DFT results

Within BEEF-vdW, AlP in P4_2/mnm, no. 136 is found to have a V/N of 21.8 Å³/atom.
Within DFT (LDA), CaS3 in Aea2, no. 41 (ε_biax = -2.25% in the (001) plane) is found to have a total energy per atom referenced to zero strain of 6.005 meV/atom and a mean in-plane stress σ∥ (positive = tensile) of -1.995 GPa.